DFT results

| Formula | Symmetry | Method | Result |
|---|---|---|---|
| Ca2PbPtO6 | P21/c | r2SCAN meta-GGA | average net Bader charge per Ca atom 1.61 e; average net Bader charge per Pb atom 2.05 e; average net Bader charge per Pt atom 1.62 e; average net Bader charge per O atom -1.15 e |
| orthorhombic AlGa2Pt5 | Pbam, no. 55 | r2SCAN meta-GGA | average net Bader charge per Pt atom -0.82 e; average net Bader charge per Ga atom 0.93 e; average net Bader charge per Al atom 2.23 e |
| hexagonal Zn6Cu2Pd | P-62m, no. 189 | r2SCAN meta-GGA | average net Bader charge per Pd atom -0.63 e; average net Bader charge per Cu atom -0.24 e; average net Bader charge per Zn atom 0.18 e |
| monoclinic Cu2AgFrSe2 | C2/m, no. 12 | r2SCAN+rVV10 | average net Bader charge per Fr atom 0.82 e; average net Bader charge per Ag atom 0.15 e; average net Bader charge per Cu atom 0.25 e; average net Bader charge per Se atom -0.73 e |